InCu3O2 (R-3m), (0001)-oriented surface, 6.5 Å thick film
functional: PBEsol
conduction band minimum below the vacuum level: 3.70 eV